Task: estimate the r2SCAN+rVV10 result for cyclopentadienyl tris(dimethylamino)hafnium on the clean Al(111) surface (molecularly adsorbed at 0.91 per nm²).
Answer: ΔΦ$_{ads}$ -1.63 eV

Task: estimate the rev-vdW-DF2 result for Al(N(CH3)2)3 adsorbed on Al-terminated θ-CuAl2(001) precovered with 3.8 N(CH3)2 per nm² (1.83 nm² cell) (remark: the surface itself rearranges; the layer rearranges into a higher form than its reference, and a lower one may exist).
Answer: work-function difference between the surface with and without the adsorbate 0.25 eV and upper end of the adsorbate's harmonic vibrational spectrum 3058 cm^-1

Q: What does rev-vdW-DF2 give for atomic H adsorbed on Al-terminated γ-TiAl(110) precovered with 8.8 C per nm² (simulation cell of 1.37 nm² in the surface plane) (remark: the surface itself rearranges; the layer rearranges into a lower form than its reference; the layer has a lower arrangement that the search missed; may include a further rebuilding of the surface; the layer is metastable)?
A: The work-function difference between the surface with and without the adsorbate is 0.05 eV and the upper end of the adsorbate's harmonic vibrational spectrum is 1348 cm^-1.

Q: What does rev-vdW-DF2 give for the H adatom on O-precovered, Al-terminated Al$_{3}$Ta(110) (8.6 O/nm²) (simulation cell of 1.4 nm² in the surface plane) (remark: the layer rearranges into a lower form than its reference; an adsorbed state may be short-lived; the layer has a lower arrangement that the search missed; the search may have missed a lower arrangement of the layer)?
A: The work-function difference between the surface with and without the adsorbate is -0.16 eV and the upper end of the adsorbate's harmonic vibrational spectrum is 1511 cm^-1.